MnSbTe, sheet | HSE06 hybrid DFT | D(E) averaged from about 0.4 eV below to about 0.4 eV above E_F 0.390 states/eV per atom | DOS spin polarization near E_F 27.77 % | highest spin moment of any atom 3.716 Bohr magnetons
Sc2CuSe in P21/m | BEEF-vdW | D(E) averaged from about 0.4 eV below to about 0.4 eV above E_F 0.766 states/eV per atom
rhombohedral La8As4PSe3 in #166, K substitutional on La (next to 3 As and 3 Se), 1 in 16 | DFT (PBEsol) | D(E) averaged from about 0.4 eV below to about 0.4 eV above E_F 0.283 states/eV per atom
monoclinic W2Nb2S5Se3 in #6, As substitutional on S (site 2 of 5), 1 in 10 | rev-vdW-DF2 | D(E) averaged from about 0.4 eV below to about 0.4 eV above E_F 0.529 states/eV per atom
tetragonal NiZrGe2 in #129, Ti substitutional on Zr, 1 in 8 | r2SCAN meta-GGA | D(E) averaged from about 0.4 eV below to about 0.4 eV above E_F 0.633 states/eV per atom
cubic In2Au in #225 | WC | D(E) averaged from about 0.4 eV below to about 0.4 eV above E_F 0.345 states/eV per atom
tetragonal Hf2Ge in #140, Be substitutional on Ge, 25% Be | WC | D(E) averaged from about 0.4 eV below to about 0.4 eV above E_F 0.770 states/eV per atom
tetragonal Pd5Zr3 in #123 | HISS | D(E) averaged from about 0.4 eV below to about 0.4 eV above E_F 0.395 states/eV per atom